Within r²SCAN, oxygen interstitial in a-InGaZnO4 (at a site where it rests at charge 0 as a peroxide ion, with O bonded to Ga at 1.91 Å, Ga at 2.08 Å, and O bonded to Zn at 2.00 Å, In at 2.17 Å, Fermi level at the conduction band minimum, against ½O2) (remark: a learned potential made the glass; not checked against measurements, and a related check on crystals missed; one site in one model; includes a lasting rearrangement of the glass) is found to have an energy of formation for charge state -2 of -0.84 eV. CH3C(CH2)(CH3)N(ads) on Mo(321) was studied in RPBE//rev-vdW-DF2 (remark: the same calculation in rev-vdW-DF2 missed its lab check), where its reaction energy to form it from the gases CH4, NH3 and H2 equals 2.98 eV. nitrogen substituting for oxygen in amorphous indium gallium zinc oxide (In:Ga:Zn = 4:2:3) (O site originally coordinated by Ga (1.85 Å), Zn (1.87 Å) and In (2.14 Å), EF at the CBM, referenced to ½N2 and ½O2) was studied in r²SCAN (remark: a learned potential made the glass; not checked against measurements, and a related check on crystals missed; a single hole may be bound too weakly; one site in one model), where its energy of formation for charge state 0 equals 4.54 eV. SiH adsorbed on Ru(0001) precovered with 11.8 O per nm² (1.02 nm² cell) was studied in r2SCAN+rVV10//rev-vdW-DF2 (remark: the same calculation in rev-vdW-DF2 missed its lab check on clean surfaces), where its reaction energy of formation from gaseous SiH4 and gaseous H2 equals -0.76 eV and its E_ads − E_ads(clean surface), positive if weaker equals 1.02 eV. Within HISS, O vacancy in the vicinity of the a-InGaZnO4/a-SiO2 interface (model no. 2) (with the Fermi level at the a-InGaZnO4 VBM and O2 molecules as reference state, 3.0 Å into a-SiO2 from interface 2, 2 silicon neighbors) (remark: one site in one model; not checked against measurements) is found to have a formation energy for a defect charge of +2 of -0.88 eV and a formation energy for a defect charge of +1 of 3.28 eV. Within RPBE//rev-vdW-DF2, SiH3SiH2SiH2 on Si-terminated C54 TiSi2(111) with a preadsorbed titanium density of 17.6 × 10¹⁴ atoms/cm² (slab cell with a surface area of 1.36 nm²) (remark: the same calculation in rev-vdW-DF2 missed its lab check on clean surfaces; the program warned about an electronic state; an adsorbed state may be short-lived) is found to have a reaction energy of formation from gaseous SiH4 and gaseous H2 of -1.46 eV and an E_ads − E_ads(clean surface), positive if weaker of -1.89 eV. SiCl2F adsorbed on Si-terminated PtSi(011) (axes b < a < c) was studied in r2SCAN+rVV10//rev-vdW-DF2 (remark: the same calculation in rev-vdW-DF2 missed its lab check), where its ΔE_form (ref. HF(g), SiH4(g), HCl(g), H2(g)) equals -4.17 eV. an O vacancy holding two H in amorphous In-Ga-Zn oxide (In:Ga:Zn = 1:1:2) (mean over sites, Fermi level at the conduction band minimum, against ½O2 and ½H2) was studied in HSE (remark: a learned potential made the glass; not checked against measurements), where its energy of formation for charge state +2 equals 2.82 eV and its energy of formation for charge state 0 equals 3.54 eV. interstitial N2 in amorphous Ga-Zn-O (Ga:Zn = 1:2) (next to a cavity, relaxed structure at charge 0: N2 molecule bound to Zn through one N at 2.47 Å, other N not metal-bound, EF at CBM, vs. N2(g)) was studied in HISS (remark: a learned potential made the glass; not checked against measurements; without dispersion; one site in one model), where its energy of formation for charge state 0 equals 0.83 eV. Within HSE, interstitial H near the interface of SiO2 on Si(001) (model 2) (0.4 Å into the Si from interface 2, bonded to 2 Si at charge +1, bonded to 1 Si at charge -1, Fermi level at the VBM of Si, against H2 molecules) (remark: one site in one model; its depth differs with its charge; not checked against measurements) is found to have a formation energy for a defect charge of +1 of 0.30 eV. Within rev-vdW-DF2, Ir(CH3C(O)CC(CH3)O)(cod) adsorbed on Ir(111) (cod: 1,5-cyclooctadiene) (remark: this method missed its lab check) is found to have a ΔE_form (ref. Ir(s), CH4(g), H2O(g), H2(g)) of 11.04 eV. nitrogen substituting for oxygen in amorphous indium gallium zinc oxide (In:Ga:Zn = 5:1:3) (site: O, original coordination: 2 Zn (1.91, 1.99 Å) + 1 In (2.25 Å), Fermi level: CBM, reference states: ½N2 and ½O2) was studied in r²SCAN (remark: a learned potential made the glass; not checked against measurements, and a related check on crystals missed; a single hole may be bound too weakly; one site in one model), where its energy of formation for charge state 0 equals 4.54 eV. Within HSE06 (relaxed in HSE06), oxygen interstitial (O_i) in a-In-Ga-Zn-O with In:Ga:Zn = 1:3:6 (peroxide dumbbell when relaxed at charge 0, O–Zn bonds of 1.96/1.98 Å at one end and 2.01/2.07 Å at the other, εF at CBM, vs. ½O2) (remark: a learned potential made the glass; not checked against measurements, and a related check on crystals missed; one site in one model) is found to have an energy of formation for charge state -1 of -0.12 eV and an energy of formation for charge state -2 of -1.51 eV. Within HSE, C at an interstitial site near the interface between (1-100)-oriented 4H-SiC and its SiO2 overlayer (0.2 Å into the 4H-SiC from interface 1, bonded to 1 C + 1 O at charge +2, bonded to 1 C + 1 O + 1 Si at charge -4, Fermi level at the VBM of 4H-SiC, against graphite) (remark: one site in one model; includes a wider rearrangement of the stack; probably a metastable form; not checked against measurements) is found to have a formation energy for a defect charge of 0 of 1.23 eV. Within DD-PBE0, nitrogen substituting for oxygen in amorphous indium gallium zinc oxide (In:Ga:Zn = 3:1:1) (O site originally coordinated by Zn (2.07 Å) and three In (2.12, 2.16, 2.22 Å), EF at the CBM, referenced to ½N2 and ½O2) (remark: a learned potential made the glass; not checked against measurements, and a related check on crystals missed; a single hole may be bound too weakly; one site in one model) is found to have an energy of formation for charge state 0 of 5.14 eV. Within optB88-vdW//rev-vdW-DF2, Hf(NH2)I adsorbed on Hf/N-terminated HfN(100) (remark: the same calculation in rev-vdW-DF2 missed its lab check; the program warned about an electronic state) is found to have a ΔE_form (ref. Hf(s), HI(g), NH3(g), H2(g)) of -3.63 eV. Within RPBE//rev-vdW-DF2, CF2C(O)CC(O)O adsorbed on Cu(111) (remark: the same calculation in rev-vdW-DF2 missed its lab check) is found to have a ΔE_form (ref. H2O(g), CH4(g), HF(g), H2(g)) of 11.42 eV. N on O's site in amorphous In-Zn oxide (In:Zn = 1:2) (at an O site originally bonded to In at 2.11 Å, In at 2.13 Å, In at 2.26 Å, In at 2.32 Å, Fermi level at the conduction band minimum, against ½N2 and ½O2) was studied in HSE (remark: a learned potential made the glass; not checked against measurements, and a related check on crystals missed; one site in one model; includes a lasting rearrangement of the glass), where its energy of formation for charge state +1 equals 4.97 eV. F on O's site in amorphous In-Zn oxide (In:Zn = 1:5) (at an O site originally bonded to Zn at 2.02 Å, Zn at 2.04 Å, Zn at 2.05 Å, In at 2.30 Å, Fermi level at the conduction band minimum, against ½F2 and ½O2) was studied in r²SCAN (remark: a learned potential made the glass; not checked against measurements; one site in one model; the ion has left its site, so it's more like an interstitial near a neutral vacancy; in a larger cell the conduction band may take its electrons), where its energy of formation for charge state -1 equals 0.69 eV. Within RPBE//rev-vdW-DF2, CHNH(ads) on Rh(111) (remark: the same calculation in rev-vdW-DF2 missed its lab check) is found to have a reaction energy to form it from the gases CH4, NH3 and H2 of 1.86 eV. Within RPBE//rev-vdW-DF2, Ta(CH3NCH2)(N(CH3)2)4 adsorbed on Si-terminated TaSi2(10-12) (remark: the same calculation in rev-vdW-DF2 missed its lab check) is found to have a ΔE_form (ref. Ta(s), CH4(g), NH3(g), H2(g)) of 12.83 eV. Within RPBE//rev-vdW-DF2, AlH(Me-amd) adsorbed on Al/Ir-terminated IrAl(110) (Me-amd: N,N'-dimethylacetamidinate) (remark: the same calculation in rev-vdW-DF2 missed its lab check; a bond is so stretched that an adsorbate may be little more than its pieces) is found to have a ΔE_form (ref. Al(s), CH4(g), NH3(g), H2(g)) of 2.27 eV. nitrogen substituting for oxygen in amorphous indium gallium zinc oxide (In:Ga:Zn = 1:4:1) (site: O, original coordination: 2 Ga (1.87, 2.10 Å) + 1 In (2.18 Å), Fermi level: CBM, reference states: ½N2 and ½O2) was studied in r²SCAN (remark: a learned potential made the glass; not checked against measurements, and a related check on crystals missed; one site in one model), where its energy of formation for charge state +1 equals 5.78 eV and its energy of formation for charge state -1 equals 4.18 eV. CH2C(C)CH2 on Al-terminated Al3Ta(110) was studied in r2SCAN+rVV10//rev-vdW-DF2 (remark: the same calculation in rev-vdW-DF2 missed its lab check), where its reaction energy of formation from gaseous CH4 and gaseous H2 equals 5.12 eV. Within r2SCAN+rVV10//rev-vdW-DF2, acac adsorbed on Si-terminated MnP-type RhSi(011) (axes b < a < c) (acac: acetylacetonate) (remark: the same calculation in rev-vdW-DF2 missed its lab check) is found to have a reaction energy to form it from the gases CH4, H2O and H2 of 4.12 eV. adsorbed Sc(CH3CH(CH2)CH3)I2 on the aluminum/scandium-terminated (111) surface of Al3Sc was studied in r2SCAN+rVV10//rev-vdW-DF2 (remark: the same calculation in rev-vdW-DF2 missed its lab check), where its ΔE_form (ref. Sc(s), CH4(g), HI(g), H2(g)) equals -3.31 eV. Within HSE, interstitial O2 in amorphous In-Ga-O (In:Ga = 1:1) (void-adjacent site where it sits as triplet O2 in charge state 0, neither O bonded to a metal, EF at the CBM, relative to O2 gas) (remark: a learned potential made the glass; not checked against measurements, and a related check on crystals missed; without dispersion; one site in one model) is found to have an energy of formation for charge state 0 of 0.98 eV, an energy of formation for charge state -1 of 0.59 eV and an energy of formation for charge state -2 of 0.78 eV. Within r2SCAN+rVV10//rev-vdW-DF2, SiBrN(CH3)2 on the Mo/Si-terminated (110) surface of tetragonal MoSi2 (remark: the same calculation in rev-vdW-DF2 missed its lab check) is found to have a formation energy with respect to gaseous CH4, NH3, SiH4, HBr and H2 of -0.82 eV. IrH(PF3) on the silicon-terminated IrSi(011) surface, Miller index referred to axes b < a < c was studied in rev-vdW-DF2 (remark: this method missed its lab check), where its ΔE_form (ref. Ir(s), HF(g), PH3(g), H2(g)) equals -3.13 eV. O-site N in amorphous In-Ga mixed oxide ([In]:[Ga] = 3:1) (O site originally coordinated by Ga (1.97 Å) and three In (2.12, 2.19, 2.32 Å), EF at the CBM, referenced to ½N2 and ½O2) was studied in DD-PBE0 (remark: a learned potential made the glass; not checked against measurements, and a related check on crystals missed; a single hole may be bound too weakly; one site in one model), where its energy of formation for charge state 0 equals 4.93 eV. F on O's site in amorphous In-Ga-Zn oxide (In:Ga:Zn = 3:1:2) (at an O site originally bonded to In at 2.08 Å, In at 2.16 Å, In at 2.20 Å, In at 2.28 Å, Fermi level at the conduction band minimum, against ½F2 and ½O2) was studied in HISS (remark: a learned potential made the glass; not checked against measurements; one site in one model), where its energy of formation for charge state +1 equals -0.18 eV and its energy of formation for charge state -1 equals 0.46 eV. CH2C adsorbed on Ru/Si-terminated CsCl-type RuSi(110) was studied in RPBE//rev-vdW-DF2 (remark: the same calculation in rev-vdW-DF2 missed its lab check), where its reaction energy of formation from gaseous CH4 and gaseous H2 equals 2.97 eV.